Formula  Symmetry  System  Theory  Magnetic moment [μB per atom]
Li4CrFe3O8  P2/m  -0.8% biaxial strain in the (001) plane  DFT (PBEsol)  0.38
Zr2TiVS8  P-3m1  pressure: 1 GPa  SCAN  0.08
Fe3PtNi2  Pmma  -  HSEsol  1.85
ordered FeI2.5Br0.5  Cm  lattice fixed to that of Ir2I5Br  r2SCAN+rVV10  1.25